PBEsol run on Co2Al3 (I4/mmm, No. 139), (001) face, film thickness 14.1 Å finished: density of states within about 0.2 eV of the Fermi energy = 0.376 states/eV per atom, degree of spin polarisation around EF = 38.59 %, maximum site-projected spin moment = 0.638 Bohr magnetons
HSE06 run on SrYZn2Ga2 (P-3m1, No. 164) finished: density of states within about 0.2 eV of the Fermi energy = 0.324 states/eV per atom
LDA run on Y3AsS2 (P-3m1, No. 164), (11-20) face, film thickness 7.9 Å finished: density of states within about 0.2 eV of the Fermi energy = 0.546 states/eV per atom
r2SCAN+SOC run on Hf2CSe (R3m, No. 160) finished: density of states within about 0.2 eV of the Fermi energy = 0.114 states/eV per atom
LDA run on Ca4Ga2Al (R-3m, No. 166), (10-11) face, film thickness 4.4 Å finished: density of states within about 0.2 eV of the Fermi energy = 1.239 states/eV per atom
r²SCAN run on Sc2Ti2Ge2N (I4/mmm, No. 139), (100) face, film thickness 10.0 Å finished: density of states within about 0.2 eV of the Fermi energy = 0.826 states/eV per atom
PBEsol run on Sc3CoCu2 (Cmmm, No. 65), (010) face, film thickness 20.2 Å finished: density of states within about 0.2 eV of the Fermi energy = 0.700 states/eV per atom, degree of spin polarisation around EF = 1.45 %, maximum site-projected spin moment = 0.304 Bohr magnetons
PBEsol run on Ba6NO3F2 (C2/m), (010) surface, 5.9 Å film finished: density of states within about 0.2 eV of the Fermi energy = 0.369 states/eV per atom
PBEsol run on Ta2CrS5Se (Cm, No. 8), two-dimensional (2D) nanosheet, layer number N = 1 finished: density of states within about 0.2 eV of the Fermi energy = 0.414 states/eV per atom, degree of spin polarisation around EF = -98.29 %, maximum site-projected spin moment = 2.190 Bohr magnetons
PBEsol run on Ag2Al (P2_1/m, No. 11), (010) face, film thickness 6.0 Å finished: density of states within about 0.2 eV of the Fermi energy = 0.305 states/eV per atom
HSE06 run on hafnium digermanide (P6_222, No. 180), (0001) face, film thickness 11.6 Å (remark: doubtful) finished: density of states within about 0.2 eV of the Fermi energy = 0.395 states/eV per atom
HSE06 run on Ti8Nb (I4/mmm, No. 139), (001) face, film thickness 4.0 Å finished: density of states within about 0.2 eV of the Fermi energy = 0.706 states/eV per atom
LDA run on VRh2Ga (P4/mmm), (110) surface, 7.9 Å film finished: density of states within about 0.2 eV of the Fermi energy = 0.828 states/eV per atom
PBEsol run on TaNiAl2, slab cut parallel to the (110) plane, ~8 Å thick, indexed on the ordered crystal's axes, outermost Al replaced by Ti finished: density of states within about 0.2 eV of the Fermi energy = 0.894 states/eV per atom
LDA run on Ag2InSe2S (Cc, No. 9), (010) face, film thickness 6.2 Å finished: density of states within about 0.2 eV of the Fermi energy = 0.797 states/eV per atom
N12 run on Ta3NbC2N2 (P-6m2, No. 187), (11-20) face, film thickness 6.0 Å finished: density of states within about 0.2 eV of the Fermi energy = 0.637 states/eV per atom
r²SCAN run on Pd7Au3 (C2/m, No. 12) finished: density of states within about 0.2 eV of the Fermi energy = 1.185 states/eV per atom
SOGGA run on V11Ru (Immm, No. 71), (001) face, film thickness 12.5 Å finished: density of states within about 0.2 eV of the Fermi energy = 1.352 states/eV per atom
HSE06 run on Zr4BTe4 (C2/m, No. 12), (010) face, film thickness 5.6 Å finished: density of states within about 0.2 eV of the Fermi energy = 0.272 states/eV per atom
r²SCAN run on CoCu2Al, (11-20) film, about 8 Å thick, with Sn for the outermost Al finished: density of states within about 0.2 eV of the Fermi energy = 0.458 states/eV per atom, degree of spin polarisation around EF = -30.50 %, maximum site-projected spin moment = 1.807 Bohr magnetons
HSE06 run on Rh5Pt4 (I4/mmm, No. 139), (001) face, film thickness 3.8 Å finished: density of states within about 0.2 eV of the Fermi energy = 1.070 states/eV per atom
r²SCAN run on Tb2Pd2In (P4/mbm, No. 127), (100) face, film thickness 3.8 Å (remark: doubtful: the cell isn't fully relaxed) finished: density of states within about 0.2 eV of the Fermi energy = 1.490 states/eV per atom, degree of spin polarisation around EF = -53.80 %, maximum site-projected spin moment = 5.895 Bohr magnetons
HISS run on Ag4Cu3 (I4mm) finished: density of states within about 0.2 eV of the Fermi energy = 0.224 states/eV per atom
r²SCAN run on Ti5Ru6As (Immm, No. 71), (001) face, film thickness 19.3 Å finished: density of states within about 0.2 eV of the Fermi energy = 0.469 states/eV per atom
LDA run on CaNi4Si6 (I-42m, No. 121), (001) face, film thickness 12.6 Å finished: density of states within about 0.2 eV of the Fermi energy = 0.352 states/eV per atom
vdW-DF-cx run on Hf3NbAl2 (P-3m1, No. 164), (11-20) face, film thickness 9.5 Å finished: density of states within about 0.2 eV of the Fermi energy = 0.854 states/eV per atom
r²SCAN run on MnSn (P6/mmm) finished: density of states within about 0.2 eV of the Fermi energy = 0.497 states/eV per atom, degree of spin polarisation around EF = -12.16 %, maximum site-projected spin moment = 2.828 Bohr magnetons
EV93 run on BaCuGa2 (Cmcm, No. 63), (001) face, film thickness 14.2 Å (remark: doubtful) finished: density of states within about 0.2 eV of the Fermi energy = 0.455 states/eV per atom
BEEF-vdW run on Y4Rh2Au (R-3m), (10-11) surface, 12.4 Å film finished: density of states within about 0.2 eV of the Fermi energy = 0.810 states/eV per atom
r²SCAN run on Ir2PdGa3 (P4/mmm, No. 123), (110) face, film thickness 6.2 Å finished: density of states within about 0.2 eV of the Fermi energy = 0.531 states/eV per atom
PBEsol run on CaIr2SiGe (I4mm, No. 107), (100) face, film thickness 4.1 Å finished: density of states within about 0.2 eV of the Fermi energy = 0.683 states/eV per atom
PBEsol run on Fe3Ir, slab cut parallel to the (100) plane, ~8 Å slab cut parallel to {0001} of the hexagonal parent structure, with Ru occupying the outermost Fe sites finished: density of states within about 0.2 eV of the Fermi energy = 1.267 states/eV per atom, degree of spin polarisation around EF = 9.33 %, maximum site-projected spin moment = 1.111 Bohr magnetons